{"formula": "Br4 Co1 Cu2 (101) surface", "sg": "I4̄2m, #121", "case": "4.9 Å film", "xc": "PBEsol", "conduction band minimum below the vacuum level [eV]": 4.8}
{"formula": "Al1 Na1 Se2", "sg": "C2/c, #15", "xc": "HSE06", "min. internuclear distance [Å]": 2.396}
{"formula": "vanadyl molybdate", "sg": "P4/n, #85", "case": "K dopant on a Mo site (K_Mo), 1 in 4", "xc": "r2SCAN", "density of states within about 0.4 eV of the Fermi energy [states/eV per atom]": 0.297, "spin polarization near the Fermi level [%]": -53.08, "total spin moment per cell [μ_B]": 1, "largest on-site spin moment [μ_B]": 0.121}
{"formula": "orthorhombic copper germanium selenide", "sg": "Imm2, #44", "case": "Te dopant on a Se site (Te_Se) (next to 2 Cu and 2 Ge), 1 in 15", "xc": "HSE06", "density of states within about 0.4 eV of the Fermi energy [states/eV per atom]": 0.040}
{"formula": "In1 Nb3 (110) surface", "sg": "P4/mmm, #123", "case": "7.2 Å film", "xc": "optB86b-vdW", "work function [eV]": 4.7}
{"formula": "Cd1 Pb6 Te7", "sg": "I4/mmm, #139", "case": "In dopant on a Pb site (In_Pb) (site 2 of 3), 1 in 12", "xc": "PBEsol", "substitution energy E_sub [eV]": 0.4}
{"formula": "cesium hexachloroosmate(IV)", "sg": "Fm3̄m, #225", "case": "neutral vacancy on the Os sublattice (V_Os), 36-atom cell", "xc": "MGGAC", "density of states within about 0.4 eV of the Fermi energy [states/eV per atom]": 0.538, "spin polarization near the Fermi level [%]": -0.63, "total spin moment per cell [μ_B]": 7.997, "largest on-site spin moment [μ_B]": 2.108}
{"formula": "Rb2 S1 Sb2 Se3", "sg": "P1, #1", "case": "P dopant on a Se site (P_Se) (site 1 of 3), 1 in 12", "xc": "HSE06", "substitution energy E_sub [eV]": 2.1}
{"formula": "Ti4Nb4Rh", "sg": "I4/mmm", "case": "(110) surface, 13.6 Å film", "xc": "HSE06", "density of states within about 0.2 eV of the Fermi energy [states/eV per atom]": 1.001}
{"formula": "Cu1 Ta1", "case": "(101)-oriented slab, about 10 Å thick ({221} on the underlying cubic axes), with Ni for the outermost Cu", "xc": "PBEsol", "density of states within about 0.2 eV of the Fermi energy [states/eV per atom]": 0.815}
{"formula": "La2PtAl", "sg": "R3m", "xc": "MACE-MPA-0 (machine-learned potential)", "formation energy per atom [eV atom⁻¹]": -0.7}
{"formula": "hafnium germanate", "sg": "I4₁/a, #88", "case": "Pb dopant on a Ge site (Pb_Ge), 1 in 4", "xc": "HSE06", "unit-cell edge length a [Å]": 4.946, "unit-cell parameter c [Å]": 10.55, "⟨d⟩ from the doped site to its 4 NNs [Å]": 2.017, "atomic volume change ΔΩ/Ω0 [%]": 4.306}
{"formula": "Hf1 S1 Te7 Zr3", "sg": "P3m1, #156", "case": "Y dopant on a Hf site (Y_Hf), 1 in 4", "xc": "r2SCAN+D3(BJ)-ATM", "density of states within about 0.4 eV of the Fermi energy [states/eV per atom]": 0.196}
{"formula": "YAg2Si2", "sg": "I4/mmm", "case": "neutral N interstitial, 25-atom cell", "xc": "r2SCAN+rVV10+SOC", "density of states within about 0.4 eV of the Fermi energy [states/eV per atom]": 0.224}
{"formula": "La2AgAuSi2", "sg": "C2/m", "xc": "r2SCAN", "formation energy per atom [eV atom⁻¹]": -0.8}
{"formula": "Pt2 Se4 Te2 V1", "sg": "C2/m, #12", "case": "I dopant on a Te site (I_Te), 1 in 6", "xc": "r2SCAN+D3(BJ)", "density of states within about 0.4 eV of the Fermi energy [states/eV per atom]": 0.367, "spin polarization near the Fermi level [%]": 40.21, "total spin moment per cell [μ_B]": 5.439, "largest on-site spin moment [μ_B]": 1.886}
{"formula": "CaMg5Y4", "sg": "P4/mmm", "case": "(101) surface, 11.1 Å film", "xc": "LDA", "density of states within about 0.2 eV of the Fermi energy [states/eV per atom]": 1.234}
{"formula": "Mo6 Ti1 V1", "sg": "P4/mmm, #123", "case": "Sn dopant on a vanadium site (Sn_V), 1 in 4", "xc": "LDA", "density of states within about 0.4 eV of the Fermi energy [states/eV per atom]": 0.739}
{"formula": "As1 Ca1 P1 Sr1 Zn1", "sg": "Cmc2₁, #36", "case": "Cd dopant on a Zn site (Cd_Zn), 1 in 6", "xc": "r2SCAN+rVV10", "remark": "doubtful: it includes the strain energy of another functional's geometry", "substitution energy E_sub [eV]": 0.3}
{"formula": "Cs2 S1 Te2 Zn2 (110) surface", "sg": "C2/m, #12", "case": "8.2 Å film", "xc": "r2SCAN", "specific surface energy [J m⁻²]": 0.2}
{"formula": "Co3 Fe1 Ir4", "sg": "C2/m, #12", "case": "Ni dopant on an Ir site (Ni_Ir), 1 in 16", "xc": "HSE12s", "density of states within about 0.4 eV of the Fermi energy [states/eV per atom]": 0.503, "spin polarization near the Fermi level [%]": -13.53, "total spin moment per cell [μ_B]": 51.68, "largest on-site spin moment [μ_B]": 3.732}
{"formula": "Y2CS", "sg": "R-3m", "case": "neutral S interstitial, 28-atom cell, from the pure elements", "xc": "PET-OMat-S (machine-learned potential)", "ΔEf [eV]": 1.4}
{"formula": "N4 Nb1 Ta1 Zn1", "sg": "Imma, #74", "xc": "MACE-MPA-0 (machine-learned potential)", "incompressibility [GPa]": 185}
{"formula": "Be1 Br3 Cs1", "sg": "R3m, #160", "case": "neutral Cu interstitial (Cuᵢ), 35-atom cell", "xc": "N12", "total spin moment per cell [μ_B]": 0.998, "largest on-site spin moment [μ_B]": 0.210}